DFT results

Crystal; Symmetry; System; Method; Remark; Result
β-Si3N4; P63/m; C on N's site next to O on N's site; HSE; C_N–O_N(-1) is lower with its parts further apart; "metastable transition level above valence band (0/-1) 4.87 eV; metastable transition level below conduction band (0/-1) 0.90 eV"
rhombohedral lanthanum aluminium oxide; #167; Hf–N complex (Hf_Al–N_O); HSE; -; "metastable transition level above valence band (+3/+2) 0.95 eV; metastable transition level below conduction band (+3/+2) 4.51 eV; metastable transition level above valence band (+2/+1) 1.43 eV; metastable transition level below conduction band (+2/+1) 4.03 eV; metastable transition level above valence band (+1/0) 1.36 eV; metastable transition level below conduction band (+1/0) 4.11 eV"
baddeleyite-type hafnium(IV) oxide; -; Nb–O complex (Nb_Hf–O_i); HSE; Nb_Hf–O_i(+1) is lower with its parts further apart; "metastable transition level above valence band (+1/0) 2.43 eV; metastable transition level below conduction band (+1/0) 3.29 eV"
monoclinic zirconium(IV) oxide; #14; Cl–Sr complex (Cl_O–Sr_Zr); HSE; -; "metastable transition level above valence band (0/-1) 0.83 eV; metastable transition level below conduction band (0/-1) 4.46 eV"